Computed values

Compound	Symmetry	System	Theory	Work function [eV]
ZrPtCu4(100) surface	F-43m, No. 216	-	r²SCAN+rVV10	4.86
beta-MoB	Cmcm	(130) surface	r2SCAN	4.71